First-principles data

crystal & space group & system & functional & result \\
\hline
rhombohedral Cs$_{4}$HgP$_{2}$ & R$\bar{3}$m & - & r²SCAN & ΔH$_{f}$ -0.5 eV/atom \\
cubic Ra$_{2}$Sn & Fm$\bar{3}$m & (111) surface plane, 14.7 Å thick film & r²SCAN+SOC & surface energy σ 0.3 J/m2 \\